First-principles data

Task: estimate the HSE06 on r2SCAN geometries result for an O atom (bonded to 1 Ga and 2 Zn; 3.54 Å from the defect) at an O vacancy (charge 0; the missing O was bonded to 1 Ga and 2 Zn; nearest metals Zn at 1.6 Å, Zn at 1.6 Å, Ga at 1.6 Å, Zn at 3.2 Å and Zn at 3.4 Å) in non-crystalline Ga-Zn oxide of metal composition Ga:Zn = 1:5 (remark: such values missed their lab check; a learned potential made the glass).
Answer: ¹⁷O quadrupole coupling C_Q (eQV_zz/h) 4.37 MHz